First-principles data

formula & case & functional & remark & oxygen-17 quadrupolar coupling C_Q [MHz] & electric-field-gradient (EFG) asymmetry η \\
\hline
low-density a-InGaZnO4 (ρ = 5.53 g/cm³) & O atom (bonded to 2 In and 1 Zn at 1.97 to 2.15 Å), non-defective cell, melt-quench realization 1 & DFT (r2SCAN) & such values missed their lab check; a learned potential made the glass & 5.77 & 0.32 \\